r2SCAN run on zinc-blende InP, Be_In-P_In complex, charge -1, Cs symmetry, local vibrational mode: the 10th highest of 13 found about its light atoms, in a phonon gap (remark: its lab check passed, but had no case like this; further local modes may be missing; the cell may be too small) finished: harmonic frequency = 238 cm⁻¹
rev-vdW-DF2 run on a-SiO₂ (4.1 OH/nm²), band of the antisymmetric C-H stretch of CH3 bonded to N (the highest in wavenumber of 3 such; one mode per cell) at the reacting site before the step O-H* + (O)2Hf(NEtMe)2* → (O)3Hf(NEtMe)* + HNEtMe (earlier: Hf(NEtMe)4 binds at O-H and loses NEtMe as HNEtMe, then the grafted group loses NEtMe as HNEtMe to another O-H), 1.5 nm² per periodic cell (remark: such values missed their lab check in r2SCAN+rVV10; one small patch, and a learned potential made the glass) finished: harmonic vibrational frequency = 3032 cm⁻¹
PBEsol run on amorphous HfO2 with 6.7 OH per nm², band of the bend of OH bonded to two Hf (the 2nd highest in wavenumber of 6 such; 2 modes per cell), 1.2 nm² cell (remark: such values missed their lab check in r2SCAN+rVV10; one small patch, and a learned potential made the glass) finished: harmonic vibrational frequency (intensity-weighted average) = 950 cm⁻¹
r2SCAN+rVV10 run on H-terminated Si(110) (apart from the reaction site), band of the Si-H stretch of SiH bonded to Ge and two Si (one mode per cell) at the reacting site after the step BH3(g) → BH2* + H* (at two bonded surface atoms (bare Ge and bare Ge)), 1.3 nm² per periodic cell (remark: the product may have lower forms) finished: harmonic vibrational frequency = 2154 cm⁻¹, anharmonic wavenumber ν̃_anh (Morse approximation) = 2075 cm⁻¹, harmonic frequency ω of the deuterated analog (D for H) = 1549 cm⁻¹